C36FeSi35 (space group P3m1)
functional: DFT (r2SCAN)
volume: 10.4 Å³ per atom